Computed values

## a-SiO₂ with 4.1 surface OH sites per nm², band of the antisymmetric C-H stretch of CH3 bonded to Si (4 modes per cell) at the reacting site after the step O-H* + SiMe3(OEt) → O-SiMe2(OEt)* + CH4, cell covering 1.5 square nanometres
r2SCAN+rVV10 results
remark: such values missed their lab check in r2SCAN+rVV10; one small patch, and a learned potential made the glass; the product may have lower forms
intensity-weighted centroid of the harmonic frequencies: 3113 cm^-1
Morse-estimated fundamental ν_01: 2987 cm^-1
harmonic frequency of the deuterated isotopologue (D replacing H): 2302 cm^-1